Calculated properties

Calculations on an O atom (bonded to 4 Zn; 2.82 Å from the defect) at an O vacancy holding two H (charge +2; as one H on metal and a hydroxyl; the missing O was bonded to 4 Zn; nearest metals Zn at 1.7 Å, Zn at 2.0 Å, Zn at 2.2 Å, Zn at 2.6 Å and In at 3.1 Å) in amorphous In-Zn oxide (In:Zn = 1:5) with r2SCAN meta-GGA (remark: not checked against measurements; a learned potential made the glass; includes a lasting rearrangement of the glass; without the cell's charged background, about 0.2 eV higher per unit of positive charge; with the core hole its sign may differ) yield an initial-state O 1s binding-energy shift (relative to its element's mean in the defect-free film) of 0.24 eV and an initial-state O 1s binding-energy shift (relative to the same atom without the defect) of 0.06 eV. Calculations on an O atom (bonded to 4 In; 3.13 Å from the defect) at interstitial H (charge +1; as a hydroxyl; nearest metals In at 2.6 Å, In at 2.7 Å, In at 2.8 Å, In at 2.9 Å and In at 2.9 Å) in non-crystalline In2O3 with r2SCAN meta-GGA (remark: not checked against measurements; a learned potential made the glass; without the cell's charged background, about 0.2 eV higher per unit of positive charge; with the core hole its sign may differ) yield an initial-state O 1s binding-energy shift (relative to its element's mean in the defect-free film) of 0.27 eV and an initial-state O 1s binding-energy shift (relative to the same atom without the defect) of 0.14 eV. With r2SCAN meta-GGA, we obtain for an O atom (bonded to 2 In and 2 Zn; 3.57 Å from the defect) at an O vacancy with one H 3.4 Å away (charge -1; as H on metal; the missing O was bonded to 1 In, 1 Ga and 2 Zn; the metals nearest to the vacant site are In at 1.4 Å, In at 2.1 Å, In at 2.1 Å, Zn at 3.0 Å and Ga at 3.4 Å) in In-Ga-Zn oxide (amorphous, 4:2:3 metal atomic ratio) (remark: not checked against measurements; a learned potential made the glass; metals trap two of the electrons, and in HSE06 such forms are almost never as stable as charge +1; without the cell's charged background, about 0.2 eV higher per unit of positive charge; with the core hole its sign may differ) an initial-state O 1s binding-energy shift (relative to its element's mean in the defect-free film) of 0.03 eV and an initial-state O 1s binding-energy shift (relative to the same atom without the defect) of -0.23 eV. With r2SCAN meta-GGA, we obtain for an O atom (bonded to 3 In and 1 Ga; 2.67 Å from the defect) at an O vacancy holding one H (charge +1; as H on metal; the missing O was bonded to 2 In and 2 Ga; nearest metals Ga at 1.9 Å, In at 2.3 Å, Ga at 2.5 Å, In at 2.8 Å and Ga at 3.6 Å) in In-Ga-Zn oxide (amorphous, 2:3:1 metal atomic ratio) (remark: not checked against measurements; a learned potential made the glass; without the cell's charged background, about 0.2 eV higher per unit of positive charge; with the core hole its sign may differ) an initial-state O 1s binding-energy shift (relative to its element's mean in the defect-free film) of 0.32 eV and an initial-state O 1s binding-energy shift (relative to the same atom without the defect) of 0.34 eV. Calculations on an O atom (bonded to 4 In; 2.91 Å from the defect) at an O vacancy (charge 0; the missing O was bonded to 3 In; nearest metals In at 2.3 Å, In at 2.3 Å, In at 2.4 Å, In at 2.8 Å and In at 3.2 Å) in a-InZnO (In:Zn = 5:1) with r2SCAN meta-GGA (remark: not checked against measurements; a learned potential made the glass; with the core hole its sign may differ) yield an initial-state O 1s binding-energy shift (relative to its element's mean in the defect-free film) of 0.08 eV and an initial-state O 1s binding-energy shift (relative to the same atom without the defect) of -0.03 eV. With r2SCAN meta-GGA, we obtain for an O atom (bonded to 3 Ga; 2.85 Å from the defect) at interstitial H (charge -1; as a hydroxyl; nearest metals Ga at 2.4 Å, Ga at 2.6 Å, Ga at 2.6 Å, Ga at 2.7 Å and Ga at 2.8 Å) in amorphous Ga2O3 (remark: not checked against measurements; a learned potential made the glass; metals trap two of the electrons; includes a lasting rearrangement of the glass; without the cell's charged background, about 0.2 eV higher per unit of positive charge; with the core hole its sign may differ) an initial-state O 1s binding-energy shift (relative to its element's mean in the defect-free film) of -0.93 eV and an initial-state O 1s binding-energy shift (relative to the same atom without the defect) of 0.02 eV. Calculations on an O atom (bonded to 1 In and 3 Ga; to 1 In and 2 Ga without the defect; 2.65 Å from the defect) at an O vacancy (charge +2; the missing O was bonded to 3 Ga; nearest metals Ga at 1.8 Å, Ga at 2.1 Å, Ga at 2.8 Å, In at 3.1 Å and Ga at 3.5 Å) in amorphous In-Ga oxide (In:Ga = 1:2) with r2SCAN meta-GGA (remark: not checked against measurements; a learned potential made the glass; without the cell's charged background, about 0.2 eV higher per unit of positive charge; with the core hole its sign may differ) yield an initial-state O 1s binding-energy shift (relative to its element's mean in the defect-free film) of 0.11 eV and an initial-state O 1s binding-energy shift (relative to the same atom without the defect) of 0.33 eV. Calculations on an O atom (bonded to 2 In and 2 Zn; 2.40 Å from the defect) at an O vacancy (charge +2; the missing O was bonded to 3 In and 1 Zn; nearest metals Zn at 2.2 Å, In at 2.4 Å, In at 2.5 Å, In at 2.6 Å and In at 3.0 Å) in amorphous In-Ga-Zn oxide (In:Ga:Zn = 5:1:3) with r2SCAN meta-GGA (remark: not checked against measurements; a learned potential made the glass; without the cell's charged background, about 0.2 eV higher per unit of positive charge; with the core hole its sign may differ) yield an initial-state O 1s binding-energy shift (relative to its element's mean in the defect-free film) of 0.83 eV and an initial-state O 1s binding-energy shift (relative to the same atom without the defect) of 0.21 eV. Calculations on an O atom (bonded to 2 In and 2 Zn; 2.77 Å from the defect) at an O vacancy (charge +2; the missing O was bonded to 2 In and 1 Zn; nearest metals Zn at 2.1 Å, In at 2.4 Å, In at 2.8 Å, Zn at 3.1 Å and Zn at 3.1 Å) in In-Ga-Zn oxide (amorphous, 2:1:3 metal atomic ratio) with r2SCAN meta-GGA (remark: not checked against measurements; a learned potential made the glass; includes a lasting rearrangement of the glass; without the cell's charged background, about 0.2 eV higher per unit of positive charge; with the core hole its sign may differ) yield an initial-state O 1s binding-energy shift (relative to its element's mean in the defect-free film) of 0.07 eV and an initial-state O 1s binding-energy shift (relative to the same atom without the defect) of 0.26 eV. With r2SCAN meta-GGA, we obtain for an O atom (bonded to 2 Ga and 1 Zn; to 3 Ga and 1 Zn without the defect; 1.94 Å from the defect) at an O vacancy (charge +2; the missing O was bonded to 2 Ga and 1 Zn; nearest metals Zn at 1.7 Å, Ga at 2.2 Å, Ga at 2.6 Å, Ga at 3.1 Å and Zn at 3.1 Å) in a-GaZnO (Ga:Zn = 2:1) (remark: not checked against measurements; a learned potential made the glass; includes a lasting rearrangement of the glass; without the cell's charged background, about 0.2 eV higher per unit of positive charge; with the core hole its sign may differ) an initial-state O 1s binding-energy shift (relative to its element's mean in the defect-free film) of -0.24 eV and an initial-state O 1s binding-energy shift (relative to the same atom without the defect) of -0.02 eV. With r2SCAN meta-GGA, we obtain for an O atom (bonded to 2 In and 1 Ga; to 2 In, 1 Ga and 1 Zn without the defect; 1.91 Å from the defect) at an O vacancy (charge +2; the missing O was bonded to 2 In and 2 Ga; nearest metals In at 2.2 Å, Ga at 2.3 Å, Ga at 2.4 Å, In at 2.7 Å and Ga at 3.3 Å) in non-crystalline InGaZnO4 (remark: not checked against measurements; a learned potential made the glass; without the cell's charged background, about 0.2 eV higher per unit of positive charge; with the core hole its sign may differ) an initial-state O 1s binding-energy shift (relative to its element's mean in the defect-free film) of 0.28 eV and an initial-state O 1s binding-energy shift (relative to the same atom without the defect) of 0.35 eV. Calculations on an O atom (bonded to 2 Ga and 2 Zn; to 1 Ga and 3 Zn without the defect; 3.55 Å from the defect) at an O vacancy (charge 0; the missing O was bonded to 2 Ga and 1 Zn; nearest metals Zn at 1.5 Å, Ga at 1.9 Å, Ga at 2.4 Å, Ga at 2.9 Å and Zn at 3.2 Å) in a-GaZnO (Ga:Zn = 1:2) with r2SCAN meta-GGA (remark: not checked against measurements; a learned potential made the glass; includes a lasting rearrangement of the glass; with the core hole its sign may differ) yield an initial-state O 1s binding-energy shift (relative to its element's mean in the defect-free film) of -0.74 eV and an initial-state O 1s binding-energy shift (relative to the same atom without the defect) of -0.42 eV.